Computed values

the O interstitial at the a-SiO$_{2}$/a-InGaZnO$_{4}$ interface, structural model 2 (6.3 Å into the amorphous InGaZnO4 from interface 2, bonded to 1 Ga + 1 In + 1 Zn at charge +2, bonded to 1 Ga + 1 In + 1 Zn at charge -2) was studied in TASK (remark: one site in one model; a metastable level in HSE06; the glass itself may hold the carrier; the defect moves or rebonds away from this site; not converged with the cell's size; its depth differs with its charge; the same calculation in HSE06 missed its lab check), where its transition level above valence band of amorphous InGaZnO4 (-1/-2) equals 0.59 eV.